DFT results

compound	space group	functional	bare plasma frequency ωpl [eV]	root-mean-square Fermi velocity [×10⁵ m/s]	bulk resistivity × electron mean free path [×10⁻¹⁶ Ω m²]	minimum plasma frequency [eV]	highest plasma frequency ωp in any direction [eV]	ρλ product along the best axis [×10⁻¹⁶ Ω m²]
Fe2V4Hf3	P-1	r²SCAN	2.52	2.38	21.5	2.18	2.78	17.6
Sn4Pt2Pd	C2/m	r²SCAN	5.35	7.83	14.2	4.05	6.23	11.1